Simulation summary

* CsCl-type FeSi, +3% (001) biaxial strain, out-of-plane dimension fixed: HSE06 elastic strain energy 37.78 meV/atom, mean in-plane stress (negative in compression) 18.64 GPa
* AlP (P4<sub>2</sub>/mnm), +1.5% (100) biaxial strain: SevenNet-0 (machine-learned potential) elastic strain energy 2.976 meV/atom, mean in-plane stress (negative in compression) 1.650 GPa
* ordered AgBTe<sub>0.5</sub>SSe<sub>0.5</sub> (C2), +3.6% (001) biaxial strain: PBEsol elastic strain energy 14.20 meV/atom, mean in-plane stress (negative in compression) 3.333 GPa
* Li<sub>3</sub>Sc<sub>3</sub>Ag<sub>3</sub>Al<sub>2</sub>Ga (Imm2), +1% (001) biaxial strain, out-of-plane dimension fixed: PET-MAD-S 1.6 (machine-learned potential) elastic strain energy 1.600 meV/atom, mean in-plane stress (negative in compression) 1.475 GPa
* ordered Mg<sub>0.75</sub>Cd<sub>0.25</sub>S (P-43m), [001] axis strained uniaxially by -2.25%: LDA elastic strain energy 1.067 meV/atom, stress along the uniaxial loading direction (positive for tension) -0.631 GPa
* InAl<sub>7</sub>N<sub>5</sub>AsP<sub>2</sub> (Pm), [010] axis strained uniaxially by +1%: PBEsol elastic strain energy 0.529 meV/atom, stress along the uniaxial loading direction (positive for tension) 1.354 GPa
* AgBiF<sub>4</sub> (I4<sub>1</sub>/amd), +2.4% (001) biaxial strain, out-of-plane dimension fixed: r²SCAN+SOC elastic strain energy 9.011 meV/atom, mean in-plane stress (negative in compression) 3.741 GPa
* L12 FePd<sub>3</sub> (Pm-3m), +1.5% (110) biaxial strain: MEAM (force field) elastic strain energy 4.683 meV/atom, mean in-plane stress (negative in compression) 3.491 GPa
* Ge<sub>5</sub>Si (P3m1), +1.6% [0001] uniaxial strain, lateral dimensions fixed: PET-OMat-S (machine-learned potential) elastic strain energy 2.418 meV/atom, stress along the uniaxial loading direction (positive for tension) 2.072 GPa